crystal  symmetry  functional  theoretical direct gap E_g^dir [eV]  theoretical band gap with SOC [eV]  mass density [g/cc]  energy above the lowest-energy combination of other phases [meV atom⁻¹]
CdMgSe₂  Pna2₁, No. 33  HSEsol  2.54  2.40  4.55  14